Simulation summary

hybrid DFT (HSE06) run on TaMg32Bi15O72 (P3, no. 143) finished: calculated E_gap = 2.93 eV
DFT (r2SCAN) run on B2 CdCa(110) surface finished: specific surface energy = 0.68 J/m^2